At the an independent-particle absorption spectrum (r2SCAN+rVV10, shifted to HSE06's gap) level, orthorhombic GeS in Pnma shows a refractive-index anisotropy at 589 nm of 0.202, a RI at 589 nm of 3.74 and a calculated absorption onset offset E_onset − Eg of 0.68 eV. As measured, it has a refractive index of 3.267 (at 589 nm).

At the an independent-particle absorption spectrum (r2SCAN+rVV10, shifted to HSE06's gap) level, CuP4S3Br in P-1, triclinic shows a refractive-index anisotropy at 589 nm of 0.259, a RI at 589 nm of 2.57 and a calculated absorption onset offset E_onset − Eg of 0.19 eV.